Calculated properties

With PBE, we obtain for NaGa2Ge2 (space group I4/mmm) an atomic volume of 22 Å³ per atom.
With r2SCAN, we obtain for SrNiSb (space group P-6m2) an atomic volume of 25 Å³ per atom.
Calculations on Li2HgSCl2 (space group #36) with r2SCAN+rVV10 yield an atomic volume of 22 Å³ per atom.
Calculations on MgNiO3 (space group R-3) with r2SCAN yield an atomic volume of 9 Å³ per atom.
Calculations on MgCuSn3P5 (space group #5) with r2SCAN+rVV10 yield an atomic volume of 23 Å³ per atom.
With r2SCAN+rVV10, we obtain for IrTeI (space group #11) an atomic volume of 29 Å³ per atom.
Calculations on V2ZnB2 (space group #65) with r2SCAN yield an atomic volume of 10 Å³ per atom.
Calculations on Sc2AuSi2 (space group I4/mmm) with r2SCAN yield an atomic volume of 19 Å³ per atom.